{"compound": "the gas-phase reaction Lu(OiPr)3 → Lu(OH)(OiPr)2 + propene", "method": "transition-state theory on ωB97M(2)//PBE0-D3(BJ)", "remark": "not checked against measurements", "lg(k∞/s⁻¹) at T = 200 °C": -18.2, "lg(k∞/s⁻¹) at T = 300 °C": -12.8, "lg(k∞/s⁻¹) at T = 400 °C": -9.0}
{"compound": "gas-phase reaction GaCl2(OiPr) → GaHCl2 + Me2CO", "method": "transition-state theory on ωB97M(2)//PBE0-D3(BJ)", "remark": "not checked against measurements", "lg(k∞/s⁻¹) at T = 200 °C": -1.0, "lg(k∞/s⁻¹) at T = 300 °C": 1.5, "lg(k∞/s⁻¹) at T = 400 °C": 3.2}